Computed values

NdOs2Si2(001) [I4/mmm, no. 139], outermost layer a half-occupied layer of Nd, subsurface Si by r2SCAN meta-GGA -> tensile surface stress averaged over directions 0.1 N/m
LaCu2Ge2 [I4/mmm], neutral La vacancy, La-rich by r2SCAN meta-GGA -> defect formation energy 4.79 eV
defect chalcopyrite zinc aluminum selenide, nickel replacing zinc by r²SCAN with HSE06 band edges -> emission width at 300 K (hole capture at charge -1) 0.28 eV
bismuth platinate pyrochlore(110), outermost layer 2 O, subsurface BiPt, from the bulk band edges by HSE06 hybrid DFT -> ionization potential 5.95 eV